First-principles data

With HSEsol, we obtain for La2NiSb (Pnma, no. 62) (uniaxial strain ε = +2% along [001]) a DOS within ~0.4 eV of EF of 0.610 states/eV per atom, an E_strain of 1.653 meV/atom and a tension-positive uniaxial stress of 0.981 GPa.